Computed values

Within r2SCAN, the (100) surface of Rb2CuAuCl6 (I4/mmm) (3.5 Å film) is found to have a computed band gap of 0.30 eV. the (010) CoPTe surface (P21/c, no. 14) (11.5 Å film) was studied in BLYP (remark: doubtful: it includes the strain energy of another functional's geometry), where its surface energy equals 0.55 J/m². Pt substituting for V in C15 TaV2 (Fd-3m) (1 in 16) was studied in PBEsol, where its density of states within about 0.4 eV of the Fermi level equals 0.769 states/eV per atom. Germanium substituting for phosphorus in Li5PS (P4/mmm, no. 123) (1 in 8) was studied in HSE06 (remark: doubtful: the moment doesn't fit the electron count, so bands are partly filled on this k-mesh), where its computed widest gap near the Fermi level equals 1.395 eV, its computed gap between filled and empty levels equals 0.000 eV, its net spin moment of the cell equals 0.500 μB and its largest spin moment on one atom equals 0.104 μB. Within LDA, tin substituting for germanium in FeGe2 (I4/mcm, no. 140) (1 in 16) is found to have a density of states within about 0.4 eV of the Fermi level of 0.555 states/eV per atom, a spin polarisation near the Fermi level of -20.16 %, a net spin moment of the cell of 11.19 μB and a largest spin moment on one atom of 1.646 μB. Within vdW-DF3-opt2, NbS3Te3W2 (Cm, no. 8) is found to have a density of states within about 0.4 eV of the Fermi level of 0.362 states/eV per atom. Within r2SCAN, the (100) Si2V3 surface (P4/mbm, no. 127) (12.6 Å film) is found to have a work function of 4.50 eV. MnNi4Pt (P2/m, no. 10) was studied in r2SCAN, where its longitudinal speed of sound in a polycrystal equals 5.381 km/s, its transverse speed of sound in a polycrystal equals 2.928 km/s and its elastic Debye temperature equals 425.9 K.